Calculated properties

BaPtP (barium platinum phosphide) [No. 198], Te-for-P substitution, with 12.5% tellurium by DFT (PBEsol) => DOS within ~0.4 eV of EF 0.404 states/eV per atom
Ba2MnFeO6 [P4/mmm] by DFT (PBEsol) => DOS within ~0.4 eV of EF 0.348 states/eV per atom, degree of spin polarisation around EF 38.14 %, polycrystalline shear modulus in the Voigt-Reuss-Hill approximation 102.0 GPa, Young's modulus (Voigt–Reuss–Hill average) 252.1 GPa, single-crystal elastic constant C11 263.1 GPa, single-crystal elastic constant C12 105.5 GPa